{"formula": "zirconium tungsten nitride (Zr15WN16)", "sg": "P-6m2, #187", "case": "(10-11) surface plane", "xc": "r2SCAN meta-GGA", "γ_surf [J m⁻²]": 1.83}
{"formula": "lead rhodium sulfide (Pb15RhS32)", "sg": "I4, #79", "case": "(211) surface plane", "xc": "r2SCAN meta-GGA", "γ_surf [J m⁻²]": 0.38}
{"formula": "potassium hafnium selenide (K2Hf2Se5)", "sg": "Cmc2_1, #36", "case": "(130) surface plane", "xc": "r2SCAN meta-GGA", "remark": "perhaps lowered by a distortion", "γ_surf [J m⁻²]": 0.44}
{"formula": "zirconium nitride (Zr3N)", "sg": "P6_322, #182", "case": "(21-31) surface plane", "xc": "DFT-LDA", "γ_surf [J m⁻²]": 2.23}
{"formula": "magnesium molybdenum oxide (Mg3MoO6)", "sg": "R3, #146", "case": "(10-17) surface plane", "xc": "r2SCAN meta-GGA", "γ_surf [J m⁻²]": 1.12}
{"formula": "calcium magnesium germanide (CaMgGe3)", "sg": "Pm-3n, #223", "case": "(110) surface plane", "xc": "r2SCAN meta-GGA", "remark": "perhaps lowered by a distortion", "γ_surf [J m⁻²]": 0.42}
{"formula": "manganese tin antimonide (Mn3SnSb)", "sg": "C2/m, #12", "case": "(20-1) surface plane", "xc": "r2SCAN meta-GGA", "γ_surf [J m⁻²]": 0.72}
{"formula": "calcium aluminum vanadium oxide (Ca5Al6V4O24)", "sg": "C2, #5", "case": "(100) surface plane", "xc": "r2SCAN meta-GGA", "γ_surf [J m⁻²]": 1.02}